Calculated properties

| formula | system | functional | calculated initial band gap Eg of the thin slab with its surface states [eV] | ε_HOMO of the starting slab relative to the vacuum level [eV] | vacuum-referenced LUMO level of the slab prior to the reaction [eV] | calculated electronic gap of the thin slab model with its surface states following the reaction and release of any volatile product [eV] | energy of the slab's highest occupied state with respect to vacuum after reaction and desorption of any gaseous byproduct [eV] | slab ε_LUMO referenced to the vacuum level (after the step, any evolved gas removed) [eV] |
|---|---|---|---|---|---|---|---|---|
| OH-terminated α-cristobalite SiO2(101) with 4.9 OH nm⁻² as single silanols | reaction O-TaCl2(OH)2* + H2O → O-TaCl(OH)3* + HCl (co-reactant's ligand exchange; following O-H* + TaCl5 → O-TaCl4* + HCl and then O-TaCl4* + H2O → O-TaCl3(OH)* + HCl and then O-TaCl3(OH)* + H2O → O-TaCl2(OH)2* + HCl; the grafted Ta is bonded to one O and one OH of the surface), A_cell = 1.63 nm² | HSE06-D3(BJ)//r2SCAN+rVV10 | 5.36 | -8.53 | -3.17 | 5.73 | -8.33 | -2.60 |